DFT results

Task: estimate the PBE+D3(BJ) result for MoW3S4Se4 in Cm, #8 (+0.8% (100) biaxial strain) (remark: doubtful).
Answer: electron effective mass 0.58 mₑ

Task: estimate the MACE-MPA-0 (machine-learned potential) result for Ca2TiSnO6 in I4/m.
Answer: frequency of the lowest Γ-point optical mode (negative values denote imaginary frequencies) -143.9 cm-1